Simulation summary

Q: What does r²SCAN give for MgTiIrGa in F-43m?
A: The energy of formation is -0.64 eV/atom.